Computed values

1. Al₂V₃O₆ (Fddd): r2SCAN+U average volume per atom 10 Å3/atom
2. MnNi4Al6 (Immm): r2SCAN magnetic moment per atom 0.0 μB per atom
3. (100) BiFeSiO₅ surface (C2/c): r2SCAN surface energy 0.4 J/m^2
4. lithium aluminum disulfide (Pna2₁): r2SCAN theoretical bandgap energy 4.8 eV
5. Hf₂TiNbGa₂ (P-3m1): r2SCAN formation energy per atom -0.4 eV per atom
6. SrAuP (P63/mmc): the relaxation of a second structure type (r2SCAN) change in DFT band gap on going to the half-Heusler structure 0.00 eV, volume change on transformation to the half-Heusler structure 6.4 %
7. lanthanum monofluoride (P4₂/m): r2SCAN (remark: the magnetic order is undecided) magnetic moment per atom 0.1 μB per atom
8. CuGaO (I4/mmm): r2SCAN theoretical density 5.74 g/cc, ΔE vs. competing phases 774 meV/atom, cohesion energy 3.62 eV per atom, total DOS at the Fermi energy 0.12 per eV per atom
9. MgVO2 (R-3m): r2SCANh magnetic moment per atom 0.0 μB per atom
10. ZrWMoO7 (P-1): r2SCAN theoretical density 6.73 g/cc, ΔE vs. competing phases 33 meV/atom, cohesion energy 6.57 eV per atom, total DOS at the Fermi energy 0.06 per eV per atom
11. spinel Y₂MgS₄ (Fd-3m): HSEsol magnetic moment per atom 0.0 μB per atom
12. sodium cuprate(III) (Fd-3m): HSE06 formation energy per atom -0.9 eV per atom
13. In₄As₂S₃ (P3m1): r2SCAN+rVV10 average volume per atom 26 Å3/atom
14. CaMn₂GeN₄ (P2₁/c): r2SCAN magnetic moment per atom 0.4 μB per atom
15. (101) Cs₅CBr₄ surface (P-1): r2SCAN VBM depth below vacuum 3.8 eV
16. FeGa3O6 (R3m): r2SCAN+rVV10 theoretical density 5.60 g/cc, ΔE vs. competing phases 149 meV/atom, cohesion energy 5.01 eV per atom
17. InAsSe3 (R-3): r2SCAN+rVV10 theoretical density 5.43 g/cc, ΔE vs. competing phases 100 meV/atom, cohesion energy 3.07 eV per atom
18. ScZnPS (P3m1): HSE06 theoretical bandgap energy 1.4 eV
19. AgPb3Se3Br (Pm-3m): r2SCAN+rVV10 average volume per atom 28 Å3/atom
20. VPt₂Al₃ (R-3m): r2SCAN (remark: the magnetic order is undecided) magnetic moment per atom 0.1 μB per atom
21. Co₆SiP₂ (I4/mmm): r2SCAN+rVV10 average volume per atom 11 Å3/atom
22. Mg₆CoFe₁₆CrO₃₁N (P1): HSE06 theoretical min. direct gap 2.16 eV
23. FeIr₂ (P-3m1): r2SCAN E(lowest collinear) − E(spin spiral) 0.0 meV per magnetic atom, spin-spiral rotation angle per unit length 0 ° per nm, deviation from collinearity of the nearest mutually rotated spins in the spin spiral 0.00 deg, fractional lowering of the spin-twist energy by competing exchange 50 %
24. SrHfPtAu₂ (P2₁/m): r2SCAN average volume per atom 22 Å3/atom
25. La₃V₄Fe₃ (P6₃/mmc): r2SCAN magnetic moment per atom 0.2 μB per atom
26. CdZnSnSbAsTe (P3m1): r2SCAN+rVV10 average volume per atom 30 Å3/atom
27. AlCr₂TiN₄ (P3m1): r2SCAN largest local moment 2.63 μ_B, magnetization 0.01 T, absolute DOS spin polarization at EF 24 %, lowest energy among non-FM spin configurations, referenced to FM -224 meV per magnetic atom
28. Ir2AsO5 (C2/m): r2SCAN+rVV10 formation energy per atom -0.9 eV per atom
29. Ni₆Pd₉In (P4/mmm): r2SCAN formation energy per atom -0.1 eV per atom
30. AlSi3C3N (R3m), (10-11) surface: r2SCAN (remark: may be polar) surface energy 3.2 J/m^2
31. Cu5In (F-43m): the learned potential PET-MAD, at its own relaxed structure and not DFT's equilibrium volume predicted by a machine-learned interatomic potential 13.32 Å3/atom, MLFF-predicted E_form after MLFF relaxation 0.056 eV per atom, MLIP energy above competing phases (MLIP-relaxed structures) 80 meV/atom
32. Ba2CuHgO4 (P4/mmm): r2SCAN theoretical bandgap energy 0.3 eV